BiVO4 [Cc]
functional: PBE
E_f: -1.91 eV per atom

KAg2BS3 [Cmc21]
functional: r2SCAN+rVV10
V/N: 20.1 Å³/atom